Relaxed structures from a DFT study of Ga on Si's site next to vanadium (V, which isn't a vacancy) on Si's site in SiC (P63mc)

They can include metastable forms and reference structures, such as a clean host or a free molecule. Learned potentials proposed many of the starting structures, and made any amorphous part.

A periodic cell (C200GaSi198V, charge -2, net moment 2 μB), relaxed in r2SCAN:
400
Lattice="15.3893 0 0 -7.6947 13.3275 0 0 0 20.1545" pbc="T T T"
Si -0.001 0 0.002
Si 3.074 0 0.001
Si 6.159 0 0.001
Si 9.234 0 0.002
Si 12.311 0 0.001
Si -1.54 2.665 0.001
Si 1.537 2.664 0.001
Si 4.616 2.663 0.003
Si 7.696 2.664 0.001
Si 10.772 2.665 0.001
Si -3.078 5.33 0.002
Si -0.002 5.329 -0.001
Si 3.077 5.33 0.002
Si 6.156 5.33 0.002
Si 9.234 5.329 -0.001
Si -1.54 7.993 0.002
Si 1.538 7.998 0.002
Si 4.616 7.998 0.002
Si 7.695 7.998 0.002
Si 10.772 7.993 0.002
Si -3.078 10.661 0.024
Si 0.002 10.663 0.002
Si 3.077 10.663 0.001
Si 6.155 10.663 0.001
Si 9.231 10.663 0.002
C 3.069 0.005 1.876
C 6.164 0.005 1.876
C 9.235 0 1.888
C 12.311 0 1.888
C 15.387 0 1.888
C 1.536 2.665 1.885
C 4.616 2.664 1.889
C 7.696 2.665 1.885
C 10.772 2.664 1.888
C 13.849 2.664 1.888
C 0 5.325 1.881
C 3.077 5.33 1.887
C 6.155 5.33 1.887
C 9.232 5.325 1.881
C 12.311 5.328 1.886
C -1.537 7.984 1.876
C 1.541 7.997 1.885
C 4.616 7.997 1.888
C 7.692 7.997 1.885
C 10.77 7.984 1.876
C -3.078 10.661 1.918
C 0.008 10.665 1.877
C 3.08 10.663 1.886
C 6.153 10.663 1.886
C 9.224 10.665 1.877
Si -0.001 1.776 2.521
Si 3.074 1.776 2.524
Si 6.158 1.776 2.524
Si 9.233 1.776 2.521
Si 12.311 1.777 2.521
Si -1.54 4.443 2.521
Si 1.537 4.44 2.52
Si 4.616 4.441 2.521
Si 7.695 4.44 2.52
Si 10.772 4.443 2.521
Si -3.078 7.11 2.525
Si 0.002 7.101 2.519
Si 3.077 7.108 2.521
Si 6.156 7.108 2.521
Si 9.23 7.101 2.519
Si -4.64 9.757 2.534
Si -1.517 9.757 2.534
Si 1.54 9.775 2.525
Si 4.616 9.775 2.522
Si 7.693 9.775 2.525
Si -6.153 12.436 2.522
Si -0.004 12.436 2.522
Si 3.077 12.439 2.522
Si 6.156 12.439 2.522
Si -3.078 12.464 2.53
C -0.003 1.777 4.416
C 3.062 1.802 4.415
C 6.171 1.802 4.415
C 9.235 1.777 4.416
C 12.311 1.777 4.415
C -1.539 4.439 4.415
C 1.541 4.439 4.412
C 4.616 4.445 4.413
C 7.691 4.439 4.412
C 10.771 4.439 4.415
C -3.078 7.105 4.413
C 0.026 7.074 4.399
C 3.083 7.105 4.413
C 6.15 7.105 4.413
C 9.207 7.074 4.399
C -4.75 9.692 4.368
C -1.407 9.692 4.368
C 1.568 9.774 4.416
C 4.616 9.773 4.415
C 7.664 9.774 4.416
C -6.157 12.439 4.414
C 0.001 12.439 4.414
C 3.08 12.44 4.416
C 6.153 12.44 4.416
C -3.078 12.596 4.363
Si 3.08 0.019 5.037
Si 6.153 0.019 5.037
Si 12.311 0.001 5.039
Si -1.54 2.667 5.039
Si 1.535 2.672 5.04
Si 4.616 2.667 5.035
Si 7.697 2.672 5.04
Si 10.772 2.667 5.039
Si -3.078 5.339 5.04
Si 0.007 5.323 5.039
Si 3.077 5.33 5.036
Si 6.155 5.33 5.036
Si 9.225 5.323 5.039
Si -1.508 7.979 5.037
Si 1.541 7.993 5.035
Si 4.616 7.996 5.037
Si 7.691 7.993 5.035
Si 10.741 7.979 5.037
Si 0.008 10.647 5.037
Si 9.224 10.647 5.037
V -3.078 10.67 4.987
Si 3.084 10.661 5.04
Si 6.148 10.661 5.04
Si -7.691 13.325 5.039
Si 1.534 13.325 5.039
C -0.002 0.002 6.93
C 3.063 0.026 6.931
C 6.169 0.026 6.931
C 9.235 0.002 6.93
C 12.311 0.001 6.929
C 1.535 2.669 6.93
C 4.616 2.67 6.927
C 7.698 2.669 6.93
C 10.773 2.665 6.929
C 13.849 2.665 6.929
C -3.078 5.332 6.929
C 0.009 5.313 6.929
C 3.079 5.331 6.926
C 6.153 5.331 6.926
C 9.223 5.313 6.929
C -1.447 7.941 6.89
C 10.68 7.941 6.89
C 1.558 7.997 6.926
C 4.616 7.998 6.928
C 7.675 7.997 6.926
C 0.002 10.664 6.931
C 3.081 10.665 6.931
C 6.152 10.665 6.931
C 9.23 10.664 6.931
C -3.078 10.783 6.977
Si -1.526 6.227 7.546
Si 10.758 6.227 7.546
Ga -3.078 8.893 7.548
Si -0.001 8.875 7.544
Si 9.234 8.875 7.544
Si 1.538 0.895 7.557
Si 4.616 0.888 7.553
Si 7.694 0.895 7.557
Si 10.771 0.889 7.556
Si 13.851 0.889 7.556
Si 0.002 3.553 7.558
Si 3.077 3.554 7.554
Si 6.156 3.554 7.554
Si 9.231 3.553 7.558
Si 12.311 3.562 7.555
Si 1.538 6.221 7.552
Si 4.616 6.221 7.554
Si 7.695 6.221 7.552
Si 3.08 8.885 7.554
Si 6.152 8.885 7.554
Si 1.532 11.547 7.556
Si 7.701 11.547 7.556
Si -4.606 11.566 7.555
Si -1.551 11.566 7.555
Si 4.616 11.552 7.559
C 1.535 0.894 9.458
C 4.616 0.89 9.456
C 7.697 0.894 9.458
C 10.773 0.89 9.455
C 13.849 0.89 9.455
C -0.001 3.556 9.457
C 3.077 3.555 9.454
C 6.155 3.555 9.454
C 9.234 3.556 9.457
C 12.311 3.556 9.455
C -1.538 6.222 9.454
C 1.539 6.221 9.453
C 4.616 6.221 9.453
C 7.694 6.221 9.453
C 10.77 6.222 9.454
C -0.002 8.886 9.454
C 3.078 8.886 9.455
C 6.155 8.886 9.455
C 9.234 8.886 9.454
C -4.628 11.56 9.469
C -1.529 11.56 9.469
C 1.541 11.553 9.456
C 4.616 11.552 9.457
C 7.691 11.553 9.456
C -3.078 8.883 9.568
Si 0 0 10.074
Si 9.232 0 10.074
Si 12.311 0.002 10.075
Si -1.54 2.668 10.074
Si 1.537 2.667 10.075
Si 4.616 2.664 10.074
Si 7.696 2.667 10.075
Si 10.773 2.668 10.074
Si -3.078 5.34 10.068
Si -0.005 5.337 10.073
Si 3.076 5.333 10.073
Si 6.157 5.333 10.073
Si 9.238 5.337 10.073
Si -4.607 8.004 10.086
Si -1.55 8.004 10.086
Si 1.532 8 10.072
Si 4.616 7.999 10.074
Si 7.701 8 10.072
Si -6.153 10.663 10.073
Si -3.078 10.658 10.078
Si -0.004 10.663 10.073
Si 3.076 10.663 10.074
Si 6.157 10.663 10.074
Si -4.619 13.325 10.077
Si -1.538 13.325 10.077
C -0.001 0.001 11.968
C 3.077 0.005 11.973
C 6.155 0.005 11.973
C 9.233 0.001 11.968
C 12.311 0.001 11.967
C -1.54 2.667 11.967
C 1.539 2.668 11.968
C 4.616 2.668 11.968
C 7.694 2.668 11.968
C 10.772 2.667 11.967
C -3.078 5.334 11.966
C 0.001 5.332 11.968
C 3.078 5.332 11.966
C 6.155 5.332 11.966
C 9.231 5.332 11.968
C -1.529 7.992 11.986
C 1.54 7.997 11.968
C 4.616 7.997 11.967
C 7.693 7.997 11.968
C 10.762 7.992 11.986
C -3.078 10.675 11.984
C 0.001 10.662 11.971
C 3.077 10.662 11.968
C 6.155 10.662 11.968
C 9.231 10.662 11.971
Si 0 1.778 12.594
Si 3.077 1.778 12.597
Si 6.155 1.778 12.597
Si 9.233 1.778 12.594
Si 12.311 1.779 12.594
Si -1.54 4.446 12.593
Si 1.538 4.444 12.595
Si 4.616 4.444 12.594
Si 7.695 4.444 12.595
Si 10.772 4.446 12.593
Si -3.078 7.112 12.598
Si 0.001 7.109 12.603
Si 3.077 7.11 12.594
Si 6.156 7.11 12.594
Si 9.231 7.109 12.603
Si -4.615 9.775 12.598
Si -1.542 9.775 12.598
Si 1.537 9.774 12.596
Si 4.616 9.774 12.594
Si 7.696 9.774 12.596
Si -6.154 12.439 12.595
Si -3.078 12.442 12.602
Si -0.002 12.439 12.595
Si 3.077 12.439 12.594
Si 6.156 12.439 12.594
C 0 1.778 14.492
C 3.077 1.779 14.495
C 6.155 1.779 14.495
C 9.233 1.778 14.492
C 12.311 1.778 14.492
C -1.539 4.443 14.492
C 1.539 4.443 14.493
C 4.616 4.444 14.492
C 7.693 4.443 14.493
C 10.771 4.443 14.492
C -3.078 7.108 14.497
C 0.003 7.107 14.5
C 3.078 7.108 14.493
C 6.154 7.108 14.493
C 9.229 7.107 14.5
C -4.618 9.775 14.498
C -1.539 9.775 14.498
C 1.539 9.773 14.495
C 4.616 9.774 14.492
C 7.694 9.773 14.495
C -6.156 12.44 14.494
C -3.078 12.444 14.5
C -0.001 12.44 14.494
C 3.077 12.439 14.492
C 6.155 12.439 14.492
Si 0 0.001 15.114
Si 3.077 0.001 15.118
Si 6.155 0.001 15.118
Si 9.233 0.001 15.114
Si 12.311 0 15.114
Si -1.539 2.667 15.114
Si 1.539 2.667 15.115
Si 4.616 2.667 15.116
Si 7.694 2.667 15.115
Si 10.772 2.667 15.114
Si -3.078 5.332 15.115
Si 0 5.331 15.116
Si 3.078 5.332 15.115
Si 6.155 5.332 15.115
Si 9.232 5.331 15.116
Si -4.618 7.997 15.117
Si -1.539 7.997 15.117
Si 1.539 7.997 15.117
Si 4.616 7.997 15.115
Si 7.693 7.997 15.117
Si -6.155 10.662 15.117
Si -3.078 10.664 15.118
Si -0.001 10.662 15.117
Si 3.077 10.662 15.115
Si 6.155 10.662 15.115
C -0.002 0.001 17.002
C 3.076 0 17.007
C 6.156 0 17.007
C 9.234 0.001 17.002
C 12.311 0 17.003
C -1.54 2.665 17.003
C 1.538 2.666 17.003
C 4.616 2.666 17.005
C 7.694 2.666 17.003
C 10.772 2.665 17.003
C -3.078 5.33 17.003
C 0 5.33 17.005
C 3.077 5.331 17.005
C 6.155 5.331 17.005
C 9.233 5.33 17.005
C -4.617 7.997 17.007
C -1.54 7.997 17.007
C 1.54 7.997 17.006
C 4.616 7.997 17.004
C 7.693 7.997 17.006
C -6.157 10.663 17.006
C -3.078 10.663 17.007
C 0 10.663 17.006
C 3.078 10.662 17.003
C 6.154 10.662 17.003
Si 1.537 0.889 17.635
Si 4.616 0.889 17.638
Si 7.695 0.889 17.635
Si 10.772 0.889 17.635
Si 13.85 0.889 17.635
Si -0.001 3.553 17.635
Si 3.077 3.554 17.637
Si 6.155 3.554 17.637
Si 9.233 3.553 17.635
Si 12.311 3.554 17.636
Si -1.54 6.219 17.635
Si 1.538 6.22 17.637
Si 4.616 6.22 17.636
Si 7.694 6.22 17.637
Si 10.772 6.219 17.635
Si -3.078 8.887 17.641
Si -0.001 8.885 17.638
Si 3.078 8.886 17.637
Si 6.155 8.886 17.637
Si 9.233 8.885 17.638
Si -4.616 11.55 17.641
Si -1.541 11.55 17.641
Si 1.539 11.551 17.635
Si 4.616 11.551 17.635
Si 7.693 11.551 17.635
C 1.535 0.889 19.526
C 4.616 0.889 19.529
C 7.697 0.889 19.526
C 10.773 0.888 19.529
C 13.849 0.888 19.529
C -0.001 3.552 19.527
C 3.077 3.553 19.53
C 6.155 3.553 19.53
C 9.234 3.552 19.527
C 12.311 3.552 19.529
C -1.54 6.216 19.525
C 1.538 6.219 19.53
C 4.616 6.22 19.53
C 7.694 6.219 19.53
C 10.772 6.216 19.525
C -3.078 8.886 19.534
C 0 8.885 19.529
C 3.078 8.886 19.529
C 6.154 8.886 19.529
C 9.232 8.885 19.529
C -4.616 11.549 19.534
C -1.541 11.549 19.534
C 1.541 11.552 19.526
C 4.616 11.551 19.529
C 7.692 11.552 19.526
